Computed values

[PET-MAD, by classical dynamics at 300 K] Ba₂SrB₁₈ in P4/mmm, temperature: 1600: linear CTE at 300 K (MD, universal potential) = 6.3 ×10⁻⁶ K⁻¹
[PET-MAD, by classical dynamics at 300 K] MgZr₂N₃ in Pnma, temperature: 1600: linear CTE at 300 K (MD, universal potential) = 9.2 ×10⁻⁶ K⁻¹
[PET-MAD, by classical dynamics at 300 K] tetragonal WSi₂, temperature: 1600: linear CTE at 300 K (MD, universal potential) = 9.2 ×10⁻⁶ K⁻¹
[PET-MAD, by classical dynamics at 300 K] HfZr₅N₅ in C2/m, temperature: 1600: linear CTE at 300 K (MD, universal potential) = 7.3 ×10⁻⁶ K⁻¹
[PET-MAD, by classical dynamics at 300 K] RbAg₃Al₂ in Cmcm, temperature: 1600: linear CTE at 300 K (MD, universal potential) = 24.5 ×10⁻⁶ K⁻¹